DFT results

DD-r2SCANH gives Al2CdZnBr8 [P1, no. 1] (cell parameters taken from ZnCdAl2Cl8) a calculated band gap of 4.72 eV.

MS2 gives LaZr2Ir2 [I4/mmm] (at 2 GPa) a density of states within about 0.2 eV of the Fermi level of 0.730 states/eV per atom.

CHGNet 0.3.0 (machine-learned potential) predicts that AlB3N4 [P-4m2, no. 115] ((001) plane strained biaxially by +3.6%, remaining dimensions unchanged) has an energy relative to the unstrained cell of 31.13 meV/atom and a mean in-plane stress, positive in tension of 19.50 GPa.

HSE03 predicts that Ga5CuZr [P4/mmm, no. 123] has a calculated band gap of 0.00 eV.

PBEsol predicts that MgFeF6 [R-3] (remark: doubtful: two programs disagree under PBEsol) has a net moment of 0.50 μB per atom.

SevenNet-l3i5 (machine-learned potential) predicts that Ga2CuAgSeSTe2 [P1, no. 1] has a transverse speed of sound in a polycrystal of 1.771 km/s and an elastic Debye temperature of 200.1 K.

PET-OMat-S+D3(BJ) (machine-learned potential) gives Y2Cl2I3Br [P1, no. 1] a volume of 37.9 Å³ per atom.

AM05 gives Sr2SiGeN4 [I-4, no. 82] (remark: doubtful: it includes the strain energy of another functional's geometry) an energy of mixing from SrGeN2 and SrSiN2 in the I-42d structure of 4.367 meV/atom.